Calculated properties

We ran r²SCAN+rVV10 on adsorbed SOCl2 on bare Mo(110) (coverage 0.89 per nm², reacted: split into S (on Mo), O (on Mo) and 2 × Cl (on Mo), 1 S-O and 2 S-Cl bonds opened) and found that its shortest S(adsorbate)-Mo(surface) bond length is 2.39 Å, its shortest Cl(adsorbate)-Mo(surface) bond length is 2.50 Å and its shortest O(adsorbate)-Mo(surface) bond length is 2.01 Å.

We ran vdW-DF2 on HexSH adsorbed on bare β-Mo2N(001) (coverage 0.69 per nm², intact) (remark: the surface is metastable, as it has a lower form; at best metastable, as a reacted form is lower in r2SCAN+rVV10) and found that its shortest S(adsorbate)-Mo(surface) bond length is 2.67 Å.